{"formula": "amorphous InGaZnO4 of low density (5.24 g/cm³)", "case": "Ga atom (bonded to 4 O; 3.23 Å from the defect) at interstitial H (charge -1; as a hydroxyl; nearest metals Zn at 2.4 Å, In at 2.6 Å, In at 3.0 Å, Ga at 3.2 Å and Ga at 3.2 Å)", "xc": "LAK on r2SCAN geometries", "remark": "such values missed their lab check; a learned potential made the glass; metals trap two of the electrons, and in HSE06 such forms are almost never as stable as charge +1; includes a lasting rearrangement of the glass", "quadrupole coupling C_Q of ⁷¹Ga [MHz]": -21.5}